HSE06 on r2SCAN geometries run on amorphous InGaZnO4, O atom (bonded to 1 In and 3 Zn; to 1 In and 2 Zn without the defect; 2.75 Å from the defect) at interstitial H (charge -1; as H on metal; nearest metals Zn at 1.6 Å, In at 1.9 Å, Zn at 2.6 Å, Ga at 3.0 Å and In at 3.3 Å) (remark: such values missed their lab check; a learned potential made the glass; usually not the lowest form at this charge) finished: quadrupole coupling C_Q of ¹⁷O = 2.77 MHz